Formula	Symmetry	Method	Remark	Energy per atom referenced to the Cc structure [meV per atom]
CO2 (carbon dioxide)	P42/mnm, no. 136	HSE06	doubtful: it includes the strain energy of another functional's geometry	1125